First-principles data

SiF4 in I-43m
functional: vdW-DF2
incompressibility: 13 GPa

Ge4SeSn2Te5 in C2/m
functional: SevenNet-0 (machine-learned potential)
incompressibility: 36 GPa